GGA-PBE predicts that Al2PBr (R-3m, rhombohedral) (at 1.5 GPa) has a density of states within about 0.2 eV of the Fermi level of 0.431 states/eV per atom.